{"compound": "a shorted capacitor of tetragonal (P4mm) PbTiO3 (001) between SrO-ended SrRuO3(001) electrodes", "system": "17 cation planes thick, ending in TiO2, at -3% biaxial strain, cubic perovskite SrRuO3 strained to fit the film, abrupt single-domain model, at the interface that the polarization points toward", "method": "r2SCAN+rVV10", "remark": "not checked against measurements", "areal density of contacts from the film's Ti to the electrode's O [per nm²]": 7.1, "shortest length of contacts from the film's Ti to the electrode's O [Å]": 1.80, "mean length of contacts from the film's Ti to the electrode's O [Å]": 1.80, "areal density of contacts from the film's O to the electrode's Sr [per nm²]": 28.3, "shortest length of contacts from the film's O to the electrode's Sr [Å]": 3.10, "mean length of contacts from the film's O to the electrode's Sr [Å]": 3.10}
{"compound": "a shorted capacitor of tetragonal (P4mm) BaTiO3 (001) between SrO-ended SrRuO3(001) electrodes", "system": "17 cation planes thick, ending in TiO2, at -1% biaxial strain, cubic perovskite SrRuO3 strained to fit the film, abrupt single-domain model, at the interface that the polarization points toward", "method": "r2SCAN+rVV10", "remark": "not checked against measurements", "areal density of contacts from the film's Ti to the electrode's O [per nm²]": 6.5, "shortest length of contacts from the film's Ti to the electrode's O [Å]": 1.83, "mean length of contacts from the film's Ti to the electrode's O [Å]": 1.83, "areal density of contacts from the film's O to the electrode's Sr [per nm²]": 26.0, "shortest length of contacts from the film's O to the electrode's Sr [Å]": 2.81, "mean length of contacts from the film's O to the electrode's Sr [Å]": 2.81}